DFT results

| Formula | Functional | ΔE(strain + steric) [eV per dimer] | Ionisation energy I [eV] |
|---|---|---|---|
| H3C–Si(O)–Si–OH surface dimer under −2% strain | DFT (PBE) | 1.21 | 4.15 |
| HS–Si–O–Si–CN dimers at +0.5% strain | DFT (PBE) | 0.46 | 6.83 |
| HO–Si–O–Si(O)(O)–OH surface dimer under +0.5% strain | DFT (PBE) | -0.22 | 4.87 |
| S-bridged dimer HCC-Si-S-Si-F (ε = −1%) | DFT (PBE) | 0.70 | 4.48 |